{"formula": "Y2CoZn4Pb4", "sg": "Pmm2, #25", "case": "+2% biaxial strain in the (010) plane, other dimensions held", "xc": "PBE", "electronic density of states near the Fermi level (within about 0.4 eV) [states/eV per atom]": 0.525, "E_strain [meV atom⁻¹]": 6.778, "average in-plane normal stress (+ tensile, − compressive) [GPa]": 2.343}
{"formula": "Hf2CoRu3Si4", "sg": "C222, #21", "xc": "PBE", "E_f [eV/atom]": -0.72}
{"formula": "FePtCo6", "sg": "Cmcm, #63", "xc": "PET-OMat-S (machine-learned potential)", "volume [Å³ per atom]": 11.7}
{"formula": "Zn2AsI", "sg": "R3m", "xc": "PBE+D3(BJ)", "hole conductivity effective mass (directional harmonic mean) [m0]": 0.129}
{"formula": "InAl2BN4", "sg": "Amm2, #38", "xc": "PBE+D3(BJ)", "theoretical VBM–CBM gap [eV]": 0.17}
{"formula": "ZrTiSiGe", "sg": "Pmm2, #25", "xc": "SevenNet-0 (machine-learned potential)", "min. optical phonon freq. at Γ (imag. as negative) [cm^-1]": 55.99}
{"formula": "Se", "sg": "Pm-3m, #221", "case": "+1.2% biaxial strain in the (001) plane", "xc": "MACE-MPA-0 (machine-learned potential)", "E_strain [meV atom⁻¹]": 1.981, "average in-plane normal stress (+ tensile, − compressive) [GPa]": 1.157}
{"formula": "Sn2Si4C3Ge3", "sg": "P3m1, #156", "case": "+0.8% uniaxial strain along [1-100]", "xc": "rev-vdW-DF2", "volume [Å³ per atom]": 17.6}
{"formula": "orthorhombic TiNiSi", "sg": "Pnma, #62", "xc": "rev-vdW-DF2", "theoretical VBM–CBM gap [eV]": 0.00}
{"formula": "B3PSb2", "sg": "P3m1", "case": "+2% biaxial strain in the (0001) plane", "xc": "GW (G₀W₀@PBE)", "theoretical minimum vertical band gap [eV]": 1.152}
{"formula": "wurtzite InSb", "case": "+0.75% uniaxial strain along [1-100]", "xc": "PBEsol", "min. optical phonon freq. at Γ (imag. as negative) [cm^-1]": 28.05}
{"formula": "AuCu2Sn3", "sg": "Cm, #8", "case": "-0.75% biaxial strain in the (001) plane", "xc": "MACE-MPA-0 (machine-learned potential)", "volume [Å³ per atom]": 20.8}
{"formula": "cubic KCdF3", "sg": "Pm-3m, #221", "xc": "SevenNet-0 (machine-learned potential)", "bulk modulus K [GPa]": 53}
{"formula": "Cd6S5Se", "sg": "P3m1, #156", "xc": "LDA", "Debye temperature from elastic wave velocities [K]": 216.8}
{"formula": "Li4CuAsF3", "sg": "P6/mmm, #191", "case": "at 4.5 GPa", "xc": "PBEsol", "a-axis length [Å]": 4.964, "unit-cell parameter c [Å]": 4.845, "crystallographic density Dx [g/cc]": 3.585, "mean nearest-neighbor separation [Å]": 1.956, "shortest As–X distance (X in the first shell) [Å]": 2.423, "d_max from As to its first coordination shell [Å]": 2.423}
{"formula": "Mo3ReS8", "sg": "Pmm2, #25", "xc": "PBE+D3(BJ)", "d_max from Mo to its first coordination shell [Å]": 2.438}
{"formula": "A15 Mo3Ge", "xc": "r2SCAN", "electronic density of states near the Fermi level (within about 0.2 eV) [states/eV per atom]": 0.439, "G_VRH [GPa]": 128.9, "VRH-averaged elastic modulus E [GPa]": 330.6, "second-order elastic constant C11 [GPa]": 462.2, "second-order elastic constant C12 [GPa]": 147.9, "second-order elastic constant C44 [GPa]": 113.0}
{"formula": "ordered In0.5Al0.5N", "sg": "Cm, #8", "xc": "PBEsol", "E_f [eV/atom]": -0.66}
{"formula": "ordered Sn0.1875Ge0.8125", "sg": "P3m1, #156", "xc": "PBE", "min. optical phonon freq. at Γ (imag. as negative) [cm^-1]": 26.72}
{"formula": "Ca6GaN5", "sg": "P6_3/mcm, #193", "xc": "PBE", "bulk modulus K [GPa]": 71}
{"formula": "Hf2TiMoSi4", "sg": "Pmmm, #47", "case": "at 12 GPa", "xc": "PBE", "volume [Å³ per atom]": 14.8}
{"formula": "LaBiLu2O6", "sg": "Pm, #6", "xc": "CHGNet 0.3.0 (machine-learned potential)", "min. optical phonon freq. at Γ (imag. as negative) [cm^-1]": -41.91}
{"formula": "Ga8P3NAs4", "sg": "R3m, #160", "xc": "PBE+D3(BJ)", "theoretical VBM–CBM gap [eV]": 0.00}
{"formula": "InGa5N6", "sg": "R3, #146", "xc": "PBEsol", "crystallographic density Dx [g/cc]": 6.322, "mean nearest-neighbor separation [Å]": 1.961, "a-axis length [Å]": 5.615, "unit-cell parameter c [Å]": 15.80, "mean distance between the nitrogen site and the 4 closest atoms [Å]": 1.984}